Simulation summary

Pd3CoS2Te2 (P3m1) by r2SCAN -> ΔEf -0.2 eV/atom
Na2SiO3 (#36) by PBE+D3 -> ΔEf -2.5 eV/atom; vs measured: formation enthalpy -1554.9 kJ/mol (298 K)
Ti4Si3Ge (Pmmm) by PBEsol -> ΔEf -0.6 eV/atom
Co6NiPd (#31), 2/2 SL by r2SCAN+rVV10 (remark: doubtful: it includes the strain energy of another functional's geometry) -> ΔEf 0.0 eV/atom
Ba2NbTiO6 (#123) by SevenNet-0 (machine-learned potential) -> ΔEf -3.0 eV/atom
Zn2TeSe (#156) by PBE+D3 -> ΔEf -0.6 eV/atom
CdMg3Se2S2 (#6), 2/2 SL by r2SCAN -> ΔEf -1.4 eV/atom
BaSrZrSnO6 (#47), 1/1 SL by MACE-MPA-0 (machine-learned potential) -> ΔEf -2.9 eV/atom
ZrTiTa2W2 (Pmma), 1 + 1 superlattice by PBEsol -> ΔEf 0.1 eV/atom
MnCoPt3Ni3 (#25), 1/1 SL by r2SCAN (remark: doubtful: it includes the strain energy of another functional's geometry) -> ΔEf -0.3 eV/atom
LaCeCl6 (#174) by MACE-MPA-0 (machine-learned potential) -> ΔEf -2.5 eV/atom
Sc2PBi (#166) by PBEsol -> ΔEf -1.1 eV/atom
Ca2N (#166) by optB88-vdW -> ΔEf -0.9 eV/atom
ZrNbCN (#160) by r2SCAN (remark: doubtful: it includes the strain energy of another functional's geometry) -> ΔEf -1.2 eV/atom
Mg4SiGe (#123), 1/1 SL by r2SCAN -> ΔEf -0.3 eV/atom
PdPtGe2 (#26) by WC (remark: doubtful: it includes the strain energy of another functional's geometry) -> ΔEf -0.5 eV/atom
Nb2TiCN2 (#6) by optB88-vdW (remark: doubtful: it includes the strain energy of another functional's geometry) -> ΔEf -1.0 eV/atom
defect chalcopyrite HgGa2S4 by r2SCAN+D3(BJ) (remark: doubtful: it includes the strain energy of another functional's geometry) -> ΔEf -0.8 eV/atom
AuNiPdIn (#156) by PET-OMat-S (machine-learned potential) -> ΔEf 0.1 eV/atom
NbSe2, 2D slab by r2SCAN (remark: doubtful: it includes the strain energy of another functional's geometry) -> ΔEf -1.0 eV/atom
Ni4PtGeSi2 (Pmm2), 1 + 1 superlattice by PBEsol (remark: doubtful: it includes the strain energy of another functional's geometry) -> ΔEf -0.3 eV/atom
Mn2Al2SiGe (#129), 2/2 SL by PBEsol -> ΔEf -0.3 eV/atom
Au2AlPbO4 (P-6m2), 2 + 2 superlattice by PBE -> ΔEf -1.0 eV/atom
Ge2SnSiO8 (#1), 2/2 SL by PBEsol -> ΔEf -1.8 eV/atom